{"formula": "orthorhombic S3Si2", "sg": "Pnma", "xc": "a model fitted to full electron-phonon transport (PBEsol, on bands fitted to HSE06's)", "maximum p-type power factor (direction-averaged, from a model fitted to full matrix elements) [μW/(cm K²)]": 7.9}
{"formula": "Mg2Al2Se4S", "sg": "P3m1", "case": "carriers: holes", "xc": "a model fitted to full electron-phonon transport (PBEsol, on bands fitted to HSE06's, with spin-orbit coupling)", "maximum p-type power factor (direction-averaged, from a model fitted to full matrix elements) [μW/(cm K²)]": 2.0}
{"formula": "B3 MgS", "case": "carriers: both", "xc": "a model fitted to full electron-phonon transport (PBEsol, on bands fitted to HSE06's, with spin-orbit coupling)", "maximum p-type power factor (direction-averaged, from a model fitted to full matrix elements) [μW/(cm K²)]": 7.8}
{"formula": "Ag2InAlO4", "sg": "P-3m1", "xc": "a model fitted to full electron-phonon transport (PBEsol, on bands fitted to HSE06's)", "maximum p-type power factor (direction-averaged, from a model fitted to full matrix elements) [μW/(cm K²)]": 33}